r²SCAN run on orthorhombic Nd2TiO5 finished: u_rms(O) along a at 298 K = 0.084 Å, rms displacement of O along the b axis at 298 K = 0.074 Å, root-mean-square displacement of oxygen along the c axis at 298 K = 0.089 Å
r²SCAN run on Lu2Si2O7 (C2/m) finished: u_rms(Lu) along a at 298 K = 0.062 Å, rms displacement of Lu along the b axis at 298 K = 0.062 Å, root-mean-square displacement of lutetium along the c axis at 298 K = 0.072 Å, u_rms(Si) along a at 298 K = 0.060 Å, rms displacement of Si along the b axis at 298 K = 0.068 Å, root-mean-square displacement of silicon along the c axis at 298 K = 0.060 Å
r²SCAN run on LaBiO4 (P21/c, no. 14) finished: u_rms(La) along a at 298 K = 0.080 Å, rms displacement of La along the b axis at 298 K = 0.069 Å, root-mean-square displacement of lanthanum along the c axis at 298 K = 0.067 Å, u_rms(Bi) along a at 298 K = 0.062 Å, rms displacement of Bi along the b axis at 298 K = 0.061 Å, root-mean-square displacement of bismuth along the c axis at 298 K = 0.060 Å
r²SCAN run on MgZn2BeO4 (I-42m, no. 121) finished: root-mean-square displacement of oxygen along the c axis at 298 K = 0.078 Å, root-mean-square displacement of oxygen perpendicular to the c axis at 298 K = 0.073 Å
r2SCAN+rVV10 run on Tl2Nb3Br9 (C2/m, no. 12) finished: u_rms(Br) along a at 298 K = 0.148 Å, rms displacement of Br along the b axis at 298 K = 0.154 Å, root-mean-square displacement of bromine along the c axis at 298 K = 0.146 Å
r2SCAN+U run on SrNi2V2O8 (R-3, no. 148) finished: root-mean-square displacement of strontium along the c axis at 298 K = 0.115 Å, root-mean-square displacement of strontium perpendicular to the c axis at 298 K = 0.138 Å, root-mean-square displacement of nickel along the c axis at 298 K = 0.085 Å, root-mean-square displacement of nickel perpendicular to the c axis at 298 K = 0.069 Å, root-mean-square displacement of vanadium along the c axis at 298 K = 0.073 Å, root-mean-square displacement of vanadium perpendicular to the c axis at 298 K = 0.069 Å
r²SCAN run on Cu3ZnCr8Se16 (R3m, no. 160) finished: root-mean-square displacement of selenium along the c axis at 298 K = 0.086 Å, root-mean-square displacement of selenium perpendicular to the c axis at 298 K = 0.086 Å
r²SCAN run on ZnAlON (Pmc21) finished: u_rms(Zn) along a at 298 K = 0.083 Å, rms displacement of Zn along the b axis at 298 K = 0.072 Å, root-mean-square displacement of zinc along the c axis at 298 K = 0.073 Å, u_rms(Al) along a at 298 K = 0.061 Å, rms displacement of Al along the b axis at 298 K = 0.062 Å, root-mean-square displacement of aluminum along the c axis at 298 K = 0.062 Å
r²SCAN run on LuCu2O4 (C2/c, no. 15) finished: u_rms(Lu) along a at 298 K = 0.063 Å, rms displacement of Lu along the b axis at 298 K = 0.059 Å, root-mean-square displacement of lutetium along the c axis at 298 K = 0.063 Å, u_rms(Cu) along a at 298 K = 0.068 Å, rms displacement of Cu along the b axis at 298 K = 0.057 Å, root-mean-square displacement of copper along the c axis at 298 K = 0.068 Å
r²SCAN run on BaPd(PO4)2 (R-3) finished: root-mean-square displacement of barium along the c axis at 298 K = 0.120 Å, root-mean-square displacement of barium perpendicular to the c axis at 298 K = 0.087 Å, root-mean-square displacement of palladium along the c axis at 298 K = 0.070 Å, root-mean-square displacement of palladium perpendicular to the c axis at 298 K = 0.054 Å, root-mean-square displacement of phosphorus along the c axis at 298 K = 0.074 Å, root-mean-square displacement of phosphorus perpendicular to the c axis at 298 K = 0.063 Å
r2SCAN+rVV10 run on Ba2ZnSbN (P21/m, no. 11) finished: u_rms(Ba) along a at 298 K = 0.101 Å, rms displacement of Ba along the b axis at 298 K = 0.106 Å, root-mean-square displacement of barium along the c axis at 298 K = 0.103 Å, u_rms(Zn) along a at 298 K = 0.094 Å, rms displacement of Zn along the b axis at 298 K = 0.099 Å, root-mean-square displacement of zinc along the c axis at 298 K = 0.117 Å
r²SCAN run on Rh2O3(II)-type Al2O3 finished: u_rms(Al) along a at 298 K = 0.056 Å, rms displacement of Al along the b axis at 298 K = 0.053 Å, root-mean-square displacement of aluminum along the c axis at 298 K = 0.054 Å, u_rms(O) along a at 298 K = 0.058 Å, rms displacement of O along the b axis at 298 K = 0.055 Å, root-mean-square displacement of oxygen along the c axis at 298 K = 0.058 Å